Simulation summary

We ran r2SCAN+rVV10 on the band of the antisymmetric Si-C stretch of CH3 bonded to Si (mixed with the motion of the slab's own bonds; rock of CH3 bonded to Si; 2 modes per cell) at the reacting site before the step O-SiMe3* + MoO2Cl2 → O-MoO2Cl* + SiMe3Cl (earlier: SiMe3(NMe2) binds at O-H and loses NMe2 as HNMe2) on hydroxylated (101) face of α-cristobalite SiO₂ with 4.9 OH nm⁻² present as single silanols (in-plane cell area of 1.6 nm²) (remark: not checked against measurements; less sure, as it couples to atoms that were held) and found that its infrared band strength per cell for out-of-plane polarisation is 0.4 km/mol.